Calculated properties

Calculations on a 4-atom Bi cluster on bare Si(100), with buckled dimers (p(2×2)) (unreacted with the surface) with DFT-PBEsol (remark: the same calculation in r2SCAN+rVV10 missed its lab check) yield an energy of the non-flat (heaped or upright) geometry referenced to the flat-lying geometry of 0.70 eV.
With RPBE, we obtain for 5-atom palladium cluster on the (111) surface of platinum (before reaction with the surface) (remark: the same calculation in r2SCAN+rVV10 missed its lab check) an energy of the non-flat (heaped or upright) geometry referenced to the flat-lying geometry of 0.66 eV.